| Formula | Method | Remark | Result |
|---|---|---|---|
| cubic TiN(100)/cubic NaF(100) stack | r²SCAN+rVV10 with HSE06 band edges | this method failed a lab check: a barrier's change between two metals on one substrate | n-type Schottky barrier 2.19 eV; p-type Schottky barrier 6.64 eV |
| monolayer PdSe2 on TaS2 | r²SCAN+rVV10 | - | unrelaxed separation energy per unit area 0.316 J m-2; interlayer distance 3.01 Å; contact work function 6.12 eV; shift of the vacuum level caused by the 2D overlayer -0.583 eV |